DFT results

Task: estimate the LAK on r²SCAN geometries result for InAlP2 (P-4m2) with Be on 6.25% of the Al sites (6.8×10²⁰ cm⁻³) (ordered alloy, periodic array of neutral dopants, at the undoped r2SCAN lattice, no spin-orbit coupling) (remark: the same calculation in HSE06 missed its lab check).
Answer: rigid-band m*_opt of the dopant-free host at matched hole concentration 0.700 m_e and unscreened plasma energy E_p for an equal density of holes in the frozen band structure of the undoped crystal 1.16 eV